Calculations on V_O in a-In-Ga-Zn-O (In:Ga:Zn = 1:2:1) (Δμ = 0 relative to ½O2, EF = CBM, sample 8 with 171 atoms) with HSE06 (relaxed in HSE06) (remark: a learned potential made the glass; not checked against measurements) yield a defect formation energy at the lowest-energy site, q = 0 of 2.50 eV.
With PBEsol, we obtain for the (311) twin boundary in WSi2 with the C11b structure (remark: not checked against measurements) a W_sep of 3.66 J/m2.
With rev-vdW-DF2, we obtain for an ordered monolayer of the amine C10H6F17N (R-NH2 → RNH2*, R = 1H,1H,2H,2H-perfluorodecyl) on bare (0001) surface of α-Al2O3 (packing density 3.41 molecules/nm², 2 per supercell) (remark: this kind of calculation missed its lab check; such changes were mostly too negative) a work function change upon coating (vacuum level shift, no band bending) of -1.09 eV.
Calculations on aqueous-phase scission of the silicon–oxygen bond in Si(OH)2F-OSi(OH)3 (a molecular model for SiO2) by H2O2 (whose oxygen–oxygen bond stays intact) (with 3 extra explicit water molecules and 1 M etchant, via an associative route) with LC-ωPBE-D3(BJ)/SMD//B3LYP-D4 (remark: this method missed its lab check) yield a Δ‡G at 25 °C (greatest increase from the reactants or any preceding local minimum) of 82.4 kJ/mol and a per-bond log10 TST rate (rate in s⁻¹) for 1 M etchant at T = 25 °C of -1.6.
With transition-state theory on optB88-vdW//r2SCAN+rVV10, we obtain for MoCl5 adsorbed on a full inhibitor layer of bis(dimethylamino)dimethylsilane (bound by SiMe2(NMe2)2 + H* → SiC4H12N* + C2H7N; 2.1 per nm²) on amorphous SiO2 surface bearing 4.1 OH groups per nm² (1.45 nm² surface unit cell) (remark: not checked against measurements; one patch of a glass that a learned potential made; the slab has a lower form; with estimated vibrations) an Ea(molecular desorption, 400 °C) in the Arrhenius rate law of 1.00 eV, a log10 of the rate coefficient for molecular desorption in s⁻¹ at 250 °C of 8.5, a log10 of the rate coefficient for molecular desorption in s⁻¹ at 400 °C of 10.7 and a log10 of the rate coefficient for molecular desorption in s⁻¹ at 550 °C of 12.1.
With r2SCAN+rVV10, we obtain for Ta5 cluster on W(110) (lowest total energy among the structures sampled, no cluster-surface reaction) (remark: this method missed its lab check) a cluster binding energy per atom vs. separated adatoms on the surface (positive = bound) of 0.54 eV, a dissociation energy for loss of one atom as an isolated adatom of 0.61 eV, a ΔE per atom relative to bulk metal of 0.37 eV, a cohesive energy per atom of the adsorbed cluster, including its bonding to the surface, vs. free atoms (positive = bound) of 7.93 eV and an energy to split into supported clusters of 3 and 2 atoms of 1.03 eV.
With r2SCAN+rVV10, we obtain for a 2-atom Ag cluster on the bare TaC(100) surface (most stable of the structures adsorbed flat) a shortest Ag-Ag internuclear distance in the cluster of 2.71 Å, a shortest adsorbate–C(surface) distance of 2.46 Å, a qB(cluster) of -0.12 e, a ms of the cluster (Hirshfeld, net) of 0.0 μ_B and an adhesion energy of the cluster to the support, without cluster relaxation energy (positive = attractive) of 2.49 eV.
Calculations on interfacial Sn in the Cu(111)/Ti-TiN(111) coincidence interface (Ti-terminated TiN) (area per solute 0.66 nm², supercell with 4:3 surface cells, rotation angle 30°, in-plane strains in TiN of -2.4% and -2.4%) with r²SCAN (remark: not checked against measurements; an idealized interface, with no sites tried inside the TiN; the conductor would break within itself first) yield an E_seg^FS, solute from a bulk substitutional site in Cu to the Cu fracture surface (negative = binding) of -1.51 eV.
Calculations on O3-nickel(IV) oxide with rev-vdW-DF2 yield a highest phonon wavenumber, LO-TO splitting not included of 641 cm⁻¹, an E_ZPE of 0.083 eV per atom and a molar vibrational entropy at 298 K (per mole of formula units) of 39.7 J/(mol K).
With a mean-field microkinetic model on optB88-vdW//rev-vdW-DF2 (worse than guessing on published processes), we obtain for thermal ALD of RuSi on Ru/Si-terminated CsCl-type RuSi(110) from Ru(C6H6)(chd), then SiH4, then H2 (doses: 10 Pa for 2 s then 100 Pa for 10 s then 100 Pa for 10 s, with 5 s purges, chd: 1,3-cyclohexadiene) (remark: this model missed its lab check; growth from the precursor alone may be false; the model has no sink for the precursor's carbon, so any that stays limits growth; no growth of RuSi, with solid SiC favoured; that may be false, as this functional puts deposition too far uphill; the lack of growth may be false, as a ligand can't leave in the model) a net number of Ru atoms deposited per unit area per cycle at 200 °C of 0.00 atoms/nm² and a net number of Si atoms deposited per unit area per cycle at 200 °C of 0.00 atoms/nm².
With ωB97M-V//PBE0-D3(BJ), we obtain for the gas-phase reaction Zr(NMe2)4(PH3) → Zr(NMe2)4 + PH3 (remark: not checked against measurements) a ΔH_diss(298 K) of the bond of 16.7 kJ/mol, a Gibbs free energy of reaction at 298 K and 1 bar of -27 kJ/mol, a Gibbs free energy of reaction at 500 K and 1 bar of -58 kJ/mol and a Gibbs free energy of reaction at 700 K and 1 bar of -87 kJ/mol.
Calculations on Pca2₁ Hf0.5Zr0.5O2 (σ = 0, one Hf16Zr16O64 SQS supercell, coherent polarization reversal with polar/spacer layer exchange) with r2SCAN+rVV10 (remark: not checked against measurements; another path to the same state is lower) yield a polarization switching barrier of 98.3 meV per formula unit.
Calculations on a C atom (in C8H10O2Ru; bonded to O and Ru, and to 3 Mo of the surface) of reacted tricarbonyl(2,3-dimethylbutadiene)ruthenium (split into C8H10O2Ru (on Mo and O) and CO (on Mo)) on Mo(110) surface with a 1/2 ML (2×1) oxygen overlayer in threefold sites (at a coverage of 0.89/nm²) with r2SCAN on r2SCAN+rVV10 geometries (remark: other products may be lower) yield a Q_Bader of C (ground state) of 0.28 e, a Bader charge of C with the core hole (hole charge included) of -0.40 e and an extra electrons in the adsorbate's Bader volumes with the core hole relative to the ground state (overestimate of charge transfer) of 1.10.
Calculations on the reaction Al(CH3CH(CH2)CH3)2(acac)* → Al(CH3CH(CH2)CH3)2* + acac* on Al/Rh-terminated RhAl(110) (acac: acetylacetonate) with rev-vdW-DF2 (remark: the barrier may be too low, as DFT didn't follow the whole path; DFT didn't follow the whole path) yield a transition-state Al–O bond length for the bond being broken of 3.75 Å, a TS imaginary mode frequency with a frozen slab (absolute value) of 17 cm⁻¹, a net Bader charge of the adsorbate at the transition state of -0.42 e and a ZPVE correction to the forward barrier height of -0.02 eV.
Calculations on Ti2Ag (I4/mmm) (r2SCAN structure) with r2SCAN + spin-orbit coupling + Boltzmann transport with a constant mean free path (remark: the same calculation in r2SCAN missed its lab check) yield a low-field ordinary Hall constant at 295 K for a field applied along the a direction (positive if hole-like) of 0.919 ×10⁻¹⁰ m³/C, an initial slope dρ_H/dB of the ordinary Hall resistivity at 295 K for B ∥ c (negative if electron-like) of 1.96 ×10⁻¹⁰ m³/C and an ordinary RH at 295 K (low-field limit, directional average, negative if electron-like) of 1.27 ×10⁻¹⁰ m³/C.
With transition-state theory on ωB97M-V//r2SCAN+rVV10, we obtain for the reaction Mo(CO)6 → Mo(CO)5* + CO on amorphous Ta2O5 with 4.7 OH per nm² (1.27 nm² cell, gas at 10 Pa) (remark: r2SCAN+rVV10 missed its lab check on sticking probabilities; one patch of a glass that a learned potential made; the slab has a lower form) a log10 of the net turnover frequency in s⁻¹ at 150 °C, neglecting competing reactions of -5.8, a log10 of the net turnover frequency in s⁻¹ at 250 °C, neglecting competing reactions of -4.8, a log10 of the net turnover frequency in s⁻¹ at 350 °C, neglecting competing reactions of -4.1 and a log10 of the net turnover frequency in s⁻¹ at 450 °C, neglecting competing reactions of -3.5.
Calculations on gaseous ReO2(OMe)⁻ (doublet, anion of: methoxodioxorhenium) with ωB97X-D3(BJ) yield a ZPE of 1.275 eV, a lowest harmonic frequency of 62 cm⁻¹ and a highest ν_harm of 3048 cm⁻¹.
Calculations on an O vacancy near the SiO2/Si0.5Ge0.5(001) interface, with Si0.5Ge0.5 strained to Si (interface 2, depth 0.7 Å into a-SiO2, 2 silicon neighbors) with TASK (remark: one site in one model; one charge is only metastable; the same calculation in HSE06 missed its lab check) yield a +2/+1 CTL relative to the Si0.5Ge0.5 VBM of -0.78 eV, a +2/0 CTL relative to the Si0.5Ge0.5 VBM of -1.69 eV and a +1/0 CTL relative to the Si0.5Ge0.5 VBM of -2.60 eV.
Calculations on interstitial Ag in amorphous Ru70Ta30 (largest interstitial voids as initial sites, relaxed, arithmetic mean over sites) with PBEsol on r2SCAN geometries (remark: not checked against measurements; a learned potential made the glass) yield a solution energy relative to bulk Ag of 1.33 eV and an E_sol at the TS of the minimum-barrier hop (vs. bulk Ag) of 3.19 eV.
Calculations on the reaction RuF2* + H* → RuF* + HF* on Ru(0001) with harmonic transition-state theory on r2SCAN+rVV10//rev-vdW-DF2 (remark: the same calculation in rev-vdW-DF2 missed its lab check on barriers; a lower path, on which other bonds change too, may exist; a lower minimum than the products' lies just after the saddle) yield a 300 °C reverse rate constant per site at unit coverages, log10(k/s⁻¹) of 6.6.
With PBE0-D3(BJ)//ωB97X-D3(BJ), we obtain for the gas-phase dissociative ionization e⁻ + AsH2(tBu) → AsH2 + tBu⁺ + 2 e⁻ (remark: not checked against measurements) a thermochemical threshold Eth(0 K) of 9.02 eV.
Calculations on an In atom (with a share of the trapped electrons; neighbours O at 2.10, 2.17, 2.23 and 2.36 Å; nearest metal In at 2.80 Å; 4.63 Å from the defect) at interstitial H (charge -1; as a hydroxyl; nearest metals Ga at 2.4 Å, In at 2.6 Å, In at 2.8 Å, Ga at 2.8 Å and In at 2.8 Å) in reduced-density amorphous InGaZnO4 (ρ = 5.53 g cm⁻³) with HSE06 on r2SCAN geometries (remark: such values missed their lab check, which had only other elements; a learned potential made the glass; the structure isn't a minimum in HSE06; metals trap two of the electrons, and in HSE06 such forms are almost never as stable as charge +1; includes a lasting rearrangement of the glass; the sign means little, as η is near 1) yield a QCC C_Q for In-115 of -254 MHz and an asymmetry parameter of the nuclear quadrupole interaction of 0.89.
With ωB97M-V/SMD//B3LYP-D4, we obtain for the second transition state in the aqueous cleavage of the Hf-O bond of Hf(OH)3-OAl(OH)2(H2O) (a cluster model of doped or mixed HfO2) by HF (3 further explicit waters, etchant at 1 mol/L, a path on which the metal first binds the new group; at this point: Hf-O breaks) a Wiberg bond order between the central Hf and the leaving O of 0.10, an IAO partial charge of the central Hf of 1.80 e and an IAO-derived partial atomic charge on the O being displaced of -0.91 e.
With RPBE on r2SCAN geometries, we obtain for substitutional S on the Pt site at the (111) intrinsic stacking fault in platinum (Fm-3m) (remark: not checked against measurements; a lower structure may be missing; may be too low, as whole planes slid) an E_seg at the site nearest the fault plane, negative for binding of -0.707 eV.